Computed values

Ta2CN [P-62m] (1 + 1 superlattice) was studied in PBE, where its density of states within about 0.4 eV of the Fermi level equals 0.345 states/eV per atom.
Within PBEsol, HfVO4 [Cmmm] (1 + 1 superlattice) is found to have a density of states within about 0.4 eV of the Fermi level of 0.450 states/eV per atom, a spin polarisation near the Fermi level of 97.56 % and a largest spin moment on one atom of 1.017 μB.
LaPtSi [I4<sub>1</sub>md, No. 109] was studied in r2SCAN, where its density of states within about 0.4 eV of the Fermi level equals 0.610 states/eV per atom.
Fe<sub>4</sub>Co [I4/m, No. 87] was studied in PBEsol, where its density of states within about 0.4 eV of the Fermi level equals 0.798 states/eV per atom, its spin polarisation near the Fermi level equals 9.63 % and its largest spin moment on one atom equals 2.413 μB.
alpha-zirconium was studied in PBE, where its density of states within about 0.4 eV of the Fermi level equals 1.118 states/eV per atom.
Lu<sub>2</sub>Au<sub>2</sub>SnGe [P3m1, No. 156] (1/1 superlattice) was studied in optB88-vdW, where its density of states within about 0.4 eV of the Fermi level equals 0.181 states/eV per atom.
Within revPBE, antiperovskite ZnCNi<sub>3</sub> (remark: doubtful) is found to have a density of states within about 0.4 eV of the Fermi level of 0.663 states/eV per atom.
Within LDA, TiNbRe<sub>2</sub> [C2/m, No. 12] is found to have a density of states within about 0.4 eV of the Fermi level of 0.638 states/eV per atom.
Within PBE, Co<sub>2</sub>Ni<sub>2</sub>Si<sub>3</sub>Ge [Pm, No. 6] (1/1 superlattice) is found to have a density of states within about 0.4 eV of the Fermi level of 0.382 states/eV per atom.
FeRuCo<sub>3</sub>Ni<sub>3</sub> [P-4m2, No. 115] (1/1 superlattice) was studied in PBEsol, where its density of states within about 0.4 eV of the Fermi level equals 1.196 states/eV per atom, its spin polarisation near the Fermi level equals -26.02 % and its largest spin moment on one atom equals 2.773 μB.
Cr [Im-3m] was studied in SCAN, where its density of states within about 0.4 eV of the Fermi level equals 0.637 states/eV per atom, its Drude plasma energy (mean over directions) equals 7.364 eV and its resistivity times mean free path, ρλ (mean over directions) equals 5.968 10⁻¹⁶ Ω m².
CoNi<sub>2</sub>Cu [P3m1, No. 156] was studied in PBE, where its density of states within about 0.4 eV of the Fermi level equals 1.131 states/eV per atom, its spin polarisation near the Fermi level equals -63.84 % and its largest spin moment on one atom equals 1.734 μB.
Within PBE, MnCoPt<sub>3</sub>Ni<sub>3</sub> [Pmm2, No. 25] (1/1 superlattice) is found to have a density of states within about 0.4 eV of the Fermi level of 1.136 states/eV per atom, a spin polarisation near the Fermi level of -34.07 % and a largest spin moment on one atom of 3.455 μB.
Ga<sub>4</sub>N<sub>2</sub>PAs [Pm, No. 6] was studied in PBEsol, where its density of states within about 0.4 eV of the Fermi level equals 0.109 states/eV per atom.
hafnium nitride [P6<sub>3</sub>/mmc, No. 194] was studied in LAK, where its density of states within about 0.4 eV of the Fermi level equals 0.243 states/eV per atom.
Ag<sub>3</sub>Au<sub>3</sub>InSn [P-6m2, No. 187] (1/1 superlattice) was studied in LDA (remark: doubtful: the average over energy may be far from the value at the Fermi level itself, and can even change the other way), where its density of states within about 0.4 eV of the Fermi level equals 0.303 states/eV per atom.
Within RPBE, HfTiN<sub>2</sub> [P-6m2, No. 187] is found to have a density of states within about 0.4 eV of the Fermi level of 0.265 states/eV per atom.
Within r2SCAN, Nb2NO [R-3m] is found to have a density of states within about 0.4 eV of the Fermi level of 0.513 states/eV per atom.
Within LDA, CuRuRhNiAl4 [Pmm2] (1 + 1 superlattice) is found to have a density of states within about 0.4 eV of the Fermi level of 0.429 states/eV per atom.
ThBi<sub>3</sub> [Pm-3m, No. 221] was studied in LDA, where its density of states within about 0.4 eV of the Fermi level equals 0.531 states/eV per atom.
Within r2SCAN+rVV10, AgCu<sub>3</sub>Ni<sub>2</sub>AlSn [Pmm2, No. 25] (2/2 superlattice) is found to have a density of states within about 0.4 eV of the Fermi level of 0.433 states/eV per atom.
Zr<sub>2</sub>CSe MAX phase was studied in LDA (VWN), where its density of states within about 0.4 eV of the Fermi level equals 0.244 states/eV per atom.
Within PBEsol, Ta<sub>2</sub>AsP [Imm2, No. 44] is found to have a density of states within about 0.4 eV of the Fermi level of 0.195 states/eV per atom.
Within PBEsol, CoRhNi2Cu2 [Pmm2] (2 + 2 superlattice) is found to have a density of states within about 0.4 eV of the Fermi level of 1.230 states/eV per atom, a spin polarisation near the Fermi level of -48.15 % and a largest spin moment on one atom of 1.698 μB.